According to r²SCAN, EuAl2Ge [Pnma] has an elastic constant (C11) of 112 GPa, an elastic constant (C12) of 38.4 GPa, an elastic constant (C13) of 20.9 GPa, an elastic constant (C22) of 106 GPa, an elastic constant (C23) of 26.0 GPa and an elastic constant (C33) of 153 GPa.
According to r²SCAN, Pr3Si2O8Cl [C2/c, No. 15] has an elastic constant (C44) of 55.6 GPa, an elastic constant (C55) of 54.3 GPa, an elastic constant (C66) of 49.5 GPa, an elastic constant (C15) of -21.9 GPa, an elastic constant (C25) of -6.7 GPa and an elastic constant (C35) of -8.5 GPa.
According to r²SCAN, Sb3O7F [Cmmm, No. 65] has an elastic constant (C44) of 74.3 GPa, an elastic constant (C55) of 77.9 GPa and an elastic constant (C66) of 102 GPa.
According to r²SCAN, ErGa2 [P6/mmm, No. 191] has an elastic constant (C11) of 201 GPa, an elastic constant (C12) of 67.3 GPa, an elastic constant (C13) of 33.3 GPa, an elastic constant (C33) of 127 GPa and an elastic constant (C44) of 58.1 GPa.
At the r²SCAN level, Cu6AgIn [P-6m2, No. 187] shows an elastic constant (C11) of 178 GPa, an elastic constant (C12) of 121 GPa, an elastic constant (C13) of 91.8 GPa, an elastic constant (C33) of 231 GPa and an elastic constant (C44) of 36.0 GPa.
According to r2SCAN+rVV10, BiMnIn2S6 [P21/m] has an elastic constant (C11) of 52.0 GPa, an elastic constant (C12) of 17.4 GPa, an elastic constant (C13) of 21.1 GPa, an elastic constant (C22) of 83.5 GPa, an elastic constant (C23) of 26.1 GPa and an elastic constant (C33) of 71.9 GPa.
According to r2SCAN+U, Sr2MnTiO6 [Fm-3m, No. 225] has an elastic constant (C11) of 350 GPa, an elastic constant (C12) of 109 GPa and an elastic constant (C44) of 129 GPa.
At the r2SCAN+rVV10 level, C5H8N4O6 [P-1, No. 2] shows an elastic constant (C44) of 19.5 GPa, an elastic constant (C55) of 14.2 GPa, an elastic constant (C66) of 8.3 GPa, an elastic constant (C14) of 3.4 GPa, an elastic constant (C15) of 8.7 GPa and an elastic constant (C16) of -4.0 GPa.